Calculated properties

r2SCAN+rVV10 run on pristine α-Al2O3(0001), Sn atom (in Cl3Sn; bonded to 3 Cl, and to 3 O of the surface) of reacted SnCl4 (split into Cl3Sn (on Al and O) and Cl (on Al)), adsorbate coverage of 0.73 per nm² (remark: other products may be lower) finished: length of the Sn–Cl bond = 2.45 Å, bond length between adsorbate Sn and surface O = 2.06 Å, height h above the top non-H atom of the adsorbate-free slab = 1.4 Å